Compound; Symmetry; Case; Method; Result; measured
Ga₃AlN₂AsP; Cm, no. 8; -; PBE; volume 16 Å³ per atom; -
cadmium selenide (CdSe); P3₂21, no. 154; -; HSE06; calculated band gap 1.3 eV; CdSe (P63mc): band gap = 1.7 eV (300 K)
yttrium monotelluride (YTe); P6̄m2, no. 187; +1.5% (0001) biaxial strain; PBE; "lattice constant a 4.164 Å; lattice constant c 4.001 Å; density 5.985 g/cm³; mean distance to the nearest neighbour 3.127 Å; shortest distance from Y to its first shell of neighbours 3.127 Å; longest distance from Y to its first shell of neighbours 3.127 Å"; -
β-quartz GeO2; P6222; at 6 GPa; LDA; calculated smallest direct gap 3.330 eV; GeO2 (rutile, P42/mnm) at ambient pressure: band gap = 4.68 eV
Co3Ni2Si10; Immm; -3% biaxial strain in the (001) plane; PBEsol; volume 12 Å³ per atom; -
half-Heusler MnNiSb; -; -; PET-OMat-S (machine-learned potential); formation energy -0.2 eV per atom; -
HfSi₃C₂Ge₂; P3m1, no. 156; under an applied pressure of 12 GPa; LDA; density of states within about 0.2 eV of the Fermi level 0.256 states/eV per atom; -
Mo₂Ti₅C₃N₄; Imm2, no. 44; -3% (100) biaxial strain; PET-OMAD-S (machine-learned potential); volume 9 Å³ per atom; -